harmonic transition-state theory on RPBE//rev-vdW-DF2 predicts that cleavage of SiH2Cl2* into SiHCl2* and H* on CoSi(100) with Co/Si termination and 1.9 preadsorbed Cp per nm² (1.56 nm² of surface per periodic cell) has a log₁₀ of the forward rate constant kf (s⁻¹) at 200 °C of 10.9, a log₁₀ of the forward rate constant kf (s⁻¹) at 300 °C of 11.3, a log₁₀ of the forward rate constant kf (s⁻¹) at 400 °C of 11.6, a log10 of the backward rate constant in site⁻¹ s⁻¹ at 300 °C and unit coverages of 11.1 and a log10 of the reactive sticking probability at 300 °C, assuming no blocking by the layer of -0.1. harmonic transition-state theory on r2SCAN+rVV10//rev-vdW-DF2 gives H2O* → OH* + H* on Ru(10-15) with 2.4 Me-amd per nm² (1.69 nm² cell, Me-amd: N,N'-dimethylacetamidinate) (remark: the same calculation in rev-vdW-DF2 missed its lab check on clean surfaces' barriers) a log₁₀ of the forward rate constant kf (s⁻¹) at 200 °C of 7.0, a log₁₀ of the forward rate constant kf (s⁻¹) at 300 °C of 8.0, a log₁₀ of the forward rate constant kf (s⁻¹) at 400 °C of 8.7 and a log10 of the backward rate constant in site⁻¹ s⁻¹ at 300 °C and unit coverages of 0.6. harmonic transition-state theory on rev-vdW-DF2 gives the reaction AlH2(acac)* → AlH2* + acac* on Al-terminated Ni2Al3(10-11) (acac: acetylacetonate) (remark: this method missed its lab check on barriers; a bond is so stretched that an adsorbate may be little more than its pieces; the saddle has no imaginary mode on a rigid slab; the barrier may be far too high, as the path may not begin at the reactant's lowest pose) a log₁₀ of the forward rate constant kf (s⁻¹) at 200 °C of 4.6, a log₁₀ of the forward rate constant kf (s⁻¹) at 300 °C of 6.1 and a log₁₀ of the forward rate constant kf (s⁻¹) at 400 °C of 7.2. harmonic transition-state theory on r2SCAN+rVV10//rev-vdW-DF2 predicts that SiClI2(a) → SiI2(a) + Cl(a) on Ti5Si3(0001)-Si/Ti (remark: the same calculation in rev-vdW-DF2 missed its lab check on barriers; run without spin, with rev-vdW-DF2's change with spin added; the program warned about an electronic state; an earlier saddle may be higher; further bonds break past the saddle) has a log₁₀ of the forward rate constant kf (s⁻¹) at 200 °C of 9.2, a log₁₀ of the forward rate constant kf (s⁻¹) at 300 °C of 9.8, a log₁₀ of the forward rate constant kf (s⁻¹) at 400 °C of 10.2 and a log10 of the backward rate constant in site⁻¹ s⁻¹ at 300 °C and unit coverages of -3.3. harmonic transition-state theory on r2SCAN+rVV10//rev-vdW-DF2 gives CH3OH(ads) → CH3O(ads) + H(ads) on Mo(321) at a CH2CHCH2 precoverage of 2.7 nm⁻² (1.11 nm² of surface per periodic cell) (remark: the same calculation in rev-vdW-DF2 missed its lab check on clean surfaces' barriers) a log₁₀ of the forward rate constant kf (s⁻¹) at 200 °C of 12.0, a log₁₀ of the forward rate constant kf (s⁻¹) at 300 °C of 12.2 and a log₁₀ of the forward rate constant kf (s⁻¹) at 400 °C of 12.4. harmonic transition-state theory on r2SCAN+rVV10//rev-vdW-DF2 predicts that WO2(C2H5)Cl* dissociation into WO2Cl* and C2H5* on W(110) (remark: the same calculation in rev-vdW-DF2 missed its lab check on barriers) has a log₁₀ of the forward rate constant kf (s⁻¹) at 200 °C of 7.4, a log₁₀ of the forward rate constant kf (s⁻¹) at 300 °C of 8.4, a log₁₀ of the forward rate constant kf (s⁻¹) at 400 °C of 9.0 and a log10 of the backward rate constant in site⁻¹ s⁻¹ at 300 °C and unit coverages of 2.3. harmonic transition-state theory on rev-vdW-DF2 gives the reaction AlH(CH3)2* → AlH(CH3)* + CH3* on Al-terminated θ-CuAl2(001) precovered with 2.2 hfac per nm² (1.83 nm² cell, hfac: hexafluoroacetylacetonate) (remark: this method missed its lab check on clean surfaces' barriers; the layer rearranges into a lower form than its reference; counts from the reactant's rearranged layer; the search may have missed a lower arrangement of the layer) a log₁₀ of the forward rate constant kf (s⁻¹) at 200 °C of 9.8, a log₁₀ of the forward rate constant kf (s⁻¹) at 300 °C of 10.3 and a log₁₀ of the forward rate constant kf (s⁻¹) at 400 °C of 10.7. harmonic transition-state theory on optB88-vdW//rev-vdW-DF2 predicts that the reaction Sc(N(CH3)2)* + H* → Sc* + HN(CH3)2* on Sc/Si-terminated ScSi(010) (axes c < a < b) (remark: the same calculation in rev-vdW-DF2 missed its lab check on barriers; the saddle is only one stage's, and another may be higher; DFT didn't follow the whole path) has a lg(kf/s⁻¹) at 200 °C, site-normalised, unit coverages of -6.2, a lg(kf/s⁻¹) at 300 °C, site-normalised, unit coverages of -2.9, a lg(kf/s⁻¹) at 400 °C, site-normalised, unit coverages of -0.5 and a log10 of the backward rate constant in site⁻¹ s⁻¹ at 300 °C and unit coverages of 9.9. harmonic transition-state theory on r2SCAN+rVV10//rev-vdW-DF2 gives CH3CH2OH* → CH3CH2O* + H* on Ir(111) with 2.5 Me-amd per nm² (1.61 nm² cell, Me-amd: N,N'-dimethylacetamidinate) (remark: the same calculation in rev-vdW-DF2 missed its lab check on clean surfaces' barriers) a log₁₀ of the forward rate constant kf (s⁻¹) at 200 °C of 7.2, a log₁₀ of the forward rate constant kf (s⁻¹) at 300 °C of 8.0, a log₁₀ of the forward rate constant kf (s⁻¹) at 400 °C of 8.6 and a log10 of the backward rate constant in site⁻¹ s⁻¹ at 300 °C and unit coverages of 7.9. harmonic transition-state theory on rev-vdW-DF2 gives the reaction Rh(acac)(cod)* → Rh(acac)* + cod* on Rh(111) precovered with 5.7 CO per nm² (1.57 nm² cell, acac: acetylacetonate, cod: 1,5-cyclooctadiene) (remark: this method missed its lab check on clean surfaces' barriers; only an estimate, as no saddle converged; may be too fast, as any rise to the separated fragments isn't counted) a log₁₀ of the forward rate constant kf (s⁻¹) at 200 °C of -11.5, a log₁₀ of the forward rate constant kf (s⁻¹) at 300 °C of -7.0, a log₁₀ of the forward rate constant kf (s⁻¹) at 400 °C of -3.8 and a log10 of the reactive sticking probability at 300 °C, assuming no blocking by the layer of -2.4. harmonic transition-state theory on optB88-vdW//rev-vdW-DF2 gives the reaction H2* + Cl* → HCl* + H* on Al-terminated D023-ZrAl3(110) (remark: the same calculation in rev-vdW-DF2 missed its lab check on barriers; DFT didn't follow the whole path) a lg(kf/s⁻¹) at 200 °C, site-normalised, unit coverages of -6.0, a lg(kf/s⁻¹) at 300 °C, site-normalised, unit coverages of -3.3, a lg(kf/s⁻¹) at 400 °C, site-normalised, unit coverages of -1.4 and a log10 of the backward rate constant in site⁻¹ s⁻¹ at 300 °C and unit coverages of 10.5. harmonic transition-state theory on rev-vdW-DF2 gives the reaction Al(CH3)(Cp)* → Al(CH3)* + (Cp)* on Al-terminated NiAl(100) (remark: this method missed its lab check on barriers; an adsorbate's ring lies on the surface, and has nearly left its metal; no saddle, as the path falls straight to the products) a log₁₀ of the forward rate constant kf (s⁻¹) at 200 °C of 12.1, a log₁₀ of the forward rate constant kf (s⁻¹) at 300 °C of 12.3 and a log₁₀ of the forward rate constant kf (s⁻¹) at 400 °C of 12.4. harmonic transition-state theory on optB88-vdW//rev-vdW-DF2 gives the reaction CH3CH* → CH3* + CH* on Al/Cu-terminated η2-CuAl(001) (axes b < c < a) (remark: the same calculation in rev-vdW-DF2 missed its lab check on barriers) a log₁₀ of the forward rate constant kf (s⁻¹) at 200 °C of -9.1, a log₁₀ of the forward rate constant kf (s⁻¹) at 300 °C of -5.2, a log₁₀ of the forward rate constant kf (s⁻¹) at 400 °C of -2.4 and a log10 of the backward rate constant in site⁻¹ s⁻¹ at 300 °C and unit coverages of -6.8. harmonic transition-state theory on optB88-vdW//rev-vdW-DF2 gives the dissociation of Al(CH3CH(CH2)CH3)2(Cp)* into Al(CH3CH(CH2)CH3)(Cp)* and CH3CH(CH2)CH3* on Al/Rh-terminated RhAl(110) (remark: the same calculation in rev-vdW-DF2 missed its lab check on barriers; an adsorbate's ring lies on the surface, and has nearly left its metal) a log₁₀ of the forward rate constant kf (s⁻¹) at 200 °C of 6.0, a log₁₀ of the forward rate constant kf (s⁻¹) at 300 °C of 7.0, a log₁₀ of the forward rate constant kf (s⁻¹) at 400 °C of 7.8 and a log10 of the backward rate constant in site⁻¹ s⁻¹ at 300 °C and unit coverages of 6.0. harmonic transition-state theory on r2SCAN+rVV10//rev-vdW-DF2 predicts that cleavage of Si3H8* into SiH3SiH2SiH2* and H* on NiSi(111) with Ni/Si termination and 1.9 preadsorbed EtCp per nm² (1.54 nm² of surface per periodic cell) (remark: the same calculation in rev-vdW-DF2 missed its lab check on clean surfaces' barriers; a lower path, on which other bonds change too, may exist) has a log₁₀ of the forward rate constant kf (s⁻¹) at 200 °C of 6.1, a log₁₀ of the forward rate constant kf (s⁻¹) at 300 °C of 7.2, a log₁₀ of the forward rate constant kf (s⁻¹) at 400 °C of 7.9, a log10 of the backward rate constant in site⁻¹ s⁻¹ at 300 °C and unit coverages of -2.8 and a log10 of the reactive sticking probability at 300 °C, assuming no blocking by the layer of -3.5. harmonic transition-state theory on rev-vdW-DF2 gives the reaction SiH3* → SiH2* + H* on Pt(111) (remark: this method missed its lab check on barriers; the saddle is mainly another motion than the bond's breaking) a log₁₀ of the forward rate constant kf (s⁻¹) at 200 °C of 12.0, a log₁₀ of the forward rate constant kf (s⁻¹) at 300 °C of 12.0, a log₁₀ of the forward rate constant kf (s⁻¹) at 400 °C of 12.0 and a log10 of the backward rate constant in site⁻¹ s⁻¹ at 300 °C and unit coverages of 3.2.